First-principles data

compound	symmetry	system	method	result
cubic ordered Al0.75Ga0.25As	Pm-3m, No. 221	-	PBE	volume 18.9 Å³ per atom
monoclinic ordered Sc0.8Al0.2N	C2/m, No. 12	neutral missing nitrogen atom (next to 1 Al and 5 Sc), 30-site supercell	r²SCAN	mean outward shift of the defect site's first shell of neighbours 0.075 Å; largest shift of a host atom 0.137 Å
diaspore (HAlO2)	-	(010) surface, slab thickness = 5.7 Å	PBE0@PBE	ionization potential 8.97 eV
pyrochlore Mn2In2O7	-	neutral missing oxygen atom (2-fold site), pure-element reservoirs, 44-atom supercell	PBE	defect formation energy 2.65 eV